rock-salt NaBr by r²SCAN => calculated minimum direct energy gap 4.98 eV [measured: band gap = 7.5 eV (NaCl structure)]